First-principles data

When Ti2Fe2Ir2SnAl [P-4m2, #115] ([110] axis strained uniaxially by -2%) is calculated with DFT-HSE06, the magnetization M is 0.13 μ_B/atom.